Computed values

With DFT (r2SCAN), we obtain for MoPtSi (space group Pnma) a D_calc of 12.24 g/cc, an energy above the convex hull of competing phases of 71 meV/atom, a cohesion energy of 5.83 eV atom⁻¹ and a total DOS at the Fermi energy of 0.41 per eV per atom.
With DFT (r2SCAN), we obtain for Ni₂TeO₆ (space group P4₂/mnm) a D_calc of 6.31 g/cc, an energy above the convex hull of competing phases of -5 meV/atom and a cohesion energy of 4.23 eV atom⁻¹.
With DFT (r2SCAN), we obtain for Mn₃Al (space group Fm3̄m) a D_calc of 5.42 g/cc, a cohesion energy of 3.48 eV atom⁻¹ and a total DOS at the Fermi energy of 0.70 per eV per atom.
Calculations on HfOs (space group Pm-3m) with DFT (r2SCAN) yield a D_calc of 17.93 g/cc, an energy above the convex hull of competing phases of -236 meV/atom, a cohesion energy of 8.01 eV atom⁻¹ and a total DOS at the Fermi energy of 0.13 per eV per atom.
Calculations on Ba₃NiGe₅ (space group R32) with DFT (r2SCAN) yield a D_calc of 5.77 g/cc, an energy above the convex hull of competing phases of 26 meV/atom, a cohesion energy of 3.95 eV atom⁻¹ and a total DOS at the Fermi energy of 0.19 per eV per atom.
With r²SCAN+rVV10, we obtain for Fe₂Se₃S (space group P2₁) a D_calc of 6.96 g/cc, an energy above the convex hull of competing phases of 44 meV/atom and a cohesion energy of 3.86 eV atom⁻¹.
Calculations on BaCo₄O₈ (space group R3̄) with r²SCAN+U yield a D_calc of 5.34 g/cc and an energy above the convex hull of competing phases of 133 meV/atom.
With DFT (PBE), we obtain for La₂Pt₉B₆ (space group P6/mmm) a D_calc of 13.09 g/cc, an energy above the convex hull of competing phases of 170 meV/atom, a cohesion energy of 6.08 eV atom⁻¹ and a total DOS at the Fermi energy of 0.38 per eV per atom.
Calculations on LaCo₂Ge₂ (space group I4/mmm) with DFT (r2SCAN) yield a D_calc of 7.70 g/cc, an energy above the convex hull of competing phases of -13 meV/atom, a cohesion energy of 4.77 eV atom⁻¹ and a total DOS at the Fermi energy of 0.64 per eV per atom.
Calculations on Be3Ti3N5 (space group R3m) with DFT (r2SCAN) yield a D_calc of 4.37 g/cc, an energy above the convex hull of competing phases of 69 meV/atom, a cohesion energy of 6.04 eV atom⁻¹ and a total DOS at the Fermi energy of 0.26 per eV per atom.
Calculations on Li5GaO4 (space group Pmmn) with DFT (r2SCAN) yield a D_calc of 2.94 g/cc, an energy above the convex hull of competing phases of 11 meV/atom and a cohesion energy of 4.30 eV atom⁻¹.
Experimentally, YbSi (Cmcm) has a density of 8.169 g/cm³ (X-ray). Calculations on CrB-type YbSi (space group Cmcm) with DFT (r2SCAN) yield a D_calc of 7.67 g/cc, an energy above the convex hull of competing phases of -41 meV/atom, a cohesion energy of 4.08 eV atom⁻¹ and a total DOS at the Fermi energy of 0.99 per eV per atom.
With DFT (r2SCAN), we obtain for LiYPt₂P₂ (space group P3̄m1) a D_calc of 9.42 g/cc, an energy above the convex hull of competing phases of 62 meV/atom, a cohesion energy of 5.07 eV atom⁻¹ and a total DOS at the Fermi energy of 0.32 per eV per atom.
Calculations on Li₂PS₃ (space group P3̄1m) with DFT (r2SCAN) yield a D_calc of 2.22 g/cc, an energy above the convex hull of competing phases of -40 meV/atom and a cohesion energy of 3.59 eV atom⁻¹.
Calculations on CsMnFe₂Se₄ (space group P2) with DFT (r2SCAN) yield a D_calc of 4.08 g/cc, an energy above the convex hull of competing phases of 21 meV/atom and a cohesion energy of 3.76 eV atom⁻¹.
With r²SCAN+rVV10, we obtain for Cs2MnVO4 (space group I-4) a D_calc of 4.92 g/cc, an energy above the convex hull of competing phases of 77 meV/atom and a cohesion energy of 4.89 eV atom⁻¹.